First-principles data

Within HISS, a Ge dangling bond (backed by three Si) with N in place of the Ge near the interface of SiO2 on relaxed Si0.75Ge0.25(001) (0.6 Å from interface 2 on the Si0.75Ge0.25 side) (remark: one site in one model; shallow levels aren't counted) is found to have a stable charge from the valence band maximum to the conduction band minimum of Si0.75Ge0.25 of 0.00 e.